First-principles data

When a single CH4 molecule on a suspended graphene membrane with a nanopore left by one missing six-membered ring and 6 oxygen atoms replacing the rim carbons is calculated with HSE06-D3(BJ) on r²SCAN+rVV10 geometries (remark: r2SCAN+rVV10 missed its lab check on the few such cases measured; partly strain, at r2SCAN+rVV10's lattice constant), the permeation transition-state energy relative to the gas phase is 0.75 eV and the activation barrier Ea for the physisorbed species to penetrate the sheet is 0.90 eV.
We ran RPBE-D3(0) on r²SCAN+rVV10 geometries on one HCl molecule on free-standing monolayer h-BN with a ten-atom hole (two fused rings) whose 8 rim atoms each carry one H (the relaxed defect's two sides differ, and one is called the upper) (remark: r2SCAN+rVV10 missed its lab check on the few such cases measured; partly strain, at r2SCAN+rVV10's lattice constant; only a gas that has settled in a well meets a barrier) and found that its permeation transition-state energy relative to the gas phase is -0.068 eV.